compound	symmetry	system	theory	result
Ti3MnFe2	P4/mmm, tetragonal	Cu_Mn center, substitution level 1/4	r²SCAN	electronic DOS in a window of about ±0.4 eV centered on the Fermi energy 0.451 states/eV per atom; total magnetization of the cell 0.000 Bohr magnetons; largest atomic spin magnetic moment 0.000 Bohr magnetons
La4GePTe2	P2/m, monoclinic	-	HISS	electronic DOS in a window of about ±0.4 eV centered on the Fermi energy 0.264 states/eV per atom
YZr4Ru5	P4/mmm	Sc substituting for Y, 1 in 4	r²SCAN+D3(BJ)	electronic DOS in a window of about ±0.4 eV centered on the Fermi energy 0.282 states/eV per atom
Pd2Au3In	Fddd, orthorhombic	v_In[0] center, periodic cell with 36 atoms	GAM	electronic DOS in a window of about ±0.4 eV centered on the Fermi energy 0.333 states/eV per atom
Hf5SnSb2	I4/mcm	-	GGA-PBEsol	electronic DOS in a window of about ±0.4 eV centered on the Fermi energy 0.712 states/eV per atom; arithmetic mean of the Voigt and Reuss shear moduli 53.90 GPa; E_VRH 141.8 GPa; C11 231.5 GPa; C12 116.5 GPa; C13 67.79 GPa
MgScNi4	F-43m, cubic	-	rVV10	electronic DOS in a window of about ±0.4 eV centered on the Fermi energy 0.827 states/eV per atom
Sn3Ge7Si2	P3m1, trigonal	v_Ge[0] center (site 2 of 7), periodic cell with 36 atoms	r²SCAN	electronic DOS in a window of about ±0.4 eV centered on the Fermi energy 0.208 states/eV per atom
Ir5In3	Cmmm, orthorhombic	Zn_In center (next to 2 In and 10 Ir), with 8.33% zinc	HISS	electronic DOS in a window of about ±0.4 eV centered on the Fermi energy 0.422 states/eV per atom
Nb3W4Mo	P4/mmm, tetragonal	W_Nb[0] center (site 1 of 2), periodic cell with 32 atoms	HSE06	electronic DOS in a window of about ±0.4 eV centered on the Fermi energy 0.414 states/eV per atom
ScPt5P	P4/mmm, tetragonal	v_Sc[0] center, periodic cell with 28 atoms	GGA-PBEsol	electronic DOS in a window of about ±0.4 eV centered on the Fermi energy 0.385 states/eV per atom
SrMg11Pt	P-1	-	LDA	electronic DOS in a window of about ±0.4 eV centered on the Fermi energy 0.498 states/eV per atom
Mg6ZnAl	C2/m, monoclinic	Li_Zn center, substitution level 1/4	r²SCAN	electronic DOS in a window of about ±0.4 eV centered on the Fermi energy 0.353 states/eV per atom